* gaseous B(OEt)3, name: triethoxyborane (TEB): binary-encounter-Bethe (BEB) theory on Hartree-Fock orbitals with an ωB97M-V threshold (remark: not checked against measurements) total electron-impact ionization cross section at 100 eV 21.4 Å², total electron-impact ionization cross section at 200 eV 17.6 Å², total electron-impact ionization cross section at 500 eV 10.6 Å², total electron-impact ionization cross section at 1000 eV 6.49 Å²